[HSE06 on r²SCAN+rVV10 geometries] layered hexagonal AlN alloyed with Ca and Hf (16.7% and 16.7% of the cation sublattice, respectively), flat layers imposed, in-plane cell vectors of the wurtzite phase's (0001) plane scaled by +1% biaxial strain, one special quasi-random Al32Ca8Hf8N48 cell (remark: not checked against measurements): total energy relative to the wurtzite-structure film = 257.6 meV per formula unit
[PBEsol] layered hexagonal AlN alloyed with Mg and Zr (16.7% and 16.7% of the cation sublattice, respectively), flat layers imposed, in-plane cell vectors of the wurtzite phase's (0001) plane scaled by -1% biaxial strain, one special quasi-random Al32Mg8Zr8N48 cell (remark: not checked against measurements): total energy relative to the wurtzite-structure film = 283.9 meV per formula unit
[r2SCAN] layered hexagonal (held flat) GaN with Zn on 8.33% of the cation sites and Hf on 8.33% of the cation sites, clamped to the wurtzite phase's (0001) plane at 0% biaxial strain, one quasi-random Ga40Zn4Hf4N48 cell (remark: not checked against measurements): total energy relative to the wurtzite-structure film = 446.7 meV per formula unit
[HSE06 on r²SCAN+rVV10 geometries] layered hexagonal (held flat) AlN with Y on 33.3% of the cation sites, clamped to the wurtzite phase's (0001) plane at -2% biaxial strain, one quasi-random Al32Y16N48 cell (remark: not checked against measurements): total energy relative to the wurtzite-structure film = 430.8 meV per formula unit
[LDA] layered hexagonal AlN alloyed with Zn and Zr (8.33% and 8.33% of the cation sublattice, respectively), flat layers imposed, in-plane cell vectors of the wurtzite phase's (0001) plane scaled by -1% biaxial strain, one special quasi-random Al40Zn4Zr4N48 cell (remark: not checked against measurements): total energy relative to the wurtzite-structure film = 401.1 meV per formula unit
[HSE06 on r²SCAN+rVV10 geometries] layered hexagonal (held flat) Al0.75Sc0.25N with O on 6.25% of the anion sites and compensating vacancies on 2.08% of the cation sites, clamped to the wurtzite phase's (0001) plane at -3% biaxial strain, one quasi-random Al35Sc12N45O3 cell (remark: not checked against measurements): total energy relative to the wurtzite-structure film = 505.3 meV per formula unit
[PBEsol] layered hexagonal GaN alloyed with Ca and Zr (8.33% and 8.33% of the cation sublattice, respectively), flat layers imposed, in-plane cell vectors of the wurtzite phase's (0001) plane scaled by +2% biaxial strain, one special quasi-random Ga40Ca4Zr4N48 cell (remark: not checked against measurements): total energy relative to the wurtzite-structure film = 320.7 meV per formula unit
[HSE06 on r²SCAN+rVV10 geometries] layered hexagonal GaN alloyed with Mg and Si (16.7% and 16.7% of the cation sublattice, respectively), flat layers imposed, in-plane cell vectors of the wurtzite phase's (0001) plane scaled by +2% biaxial strain, one special quasi-random Ga32Mg8Si8N48 cell (remark: not checked against measurements): total energy relative to the wurtzite-structure film = 439.6 meV per formula unit
[LDA] layered hexagonal phase of AlN with hafnium on 6.25% of the cation sites and a compensating cation-vacancy concentration of 2.08% of those sites, constrained to stay flat, in-plane cell vectors of the wurtzite phase's (0001) plane scaled by -3% biaxial strain, one special quasi-random Al44Hf3N48 cell (remark: not checked against measurements): total energy relative to the wurtzite-structure film = 559.1 meV per formula unit
[LDA] layered hexagonal AlN alloyed with Mg and Hf (8.33% and 8.33% of the cation sublattice, respectively), flat layers imposed, in-plane cell vectors of the wurtzite phase's (0001) plane scaled by -2% biaxial strain, one special quasi-random Al40Mg4Hf4N48 cell (remark: not checked against measurements): total energy relative to the wurtzite-structure film = 450.0 meV per formula unit
[PBEsol] layered hexagonal GaN alloyed with Ca and Ti (16.7% and 16.7% of the cation sublattice, respectively), flat layers imposed, in-plane cell vectors of the wurtzite phase's (0001) plane scaled by 0% biaxial strain, one special quasi-random Ga32Ca8Ti8N48 cell (remark: not checked against measurements): total energy relative to the wurtzite-structure film = 354.6 meV per formula unit
[r2SCAN] layered hexagonal AlN alloyed with Zn and Ti (8.33% and 8.33% of the cation sublattice, respectively), flat layers imposed, in-plane cell vectors of the wurtzite phase's (0001) plane scaled by 0% biaxial strain, one special quasi-random Al40Zn4Ti4N48 cell (remark: not checked against measurements): total energy relative to the wurtzite-structure film = 361.3 meV per formula unit
[r2SCAN] layered hexagonal GaN alloyed with Zn and Ti (8.33% and 8.33% of the cation sublattice, respectively), flat layers imposed, in-plane cell vectors of the wurtzite phase's (0001) plane scaled by +2% biaxial strain, one special quasi-random Ga40Zn4Ti4N48 cell (remark: not checked against measurements): total energy relative to the wurtzite-structure film = 374.1 meV per formula unit
[r²SCAN+rVV10] layered hexagonal GaN alloyed with Zn and Si (8.33% and 8.33% of the cation sublattice, respectively), flat layers imposed, in-plane cell vectors of the wurtzite phase's (0001) plane scaled by -2% biaxial strain, one special quasi-random Ga40Zn4Si4N48 cell (remark: not checked against measurements): total energy relative to the wurtzite-structure film = 651.4 meV per formula unit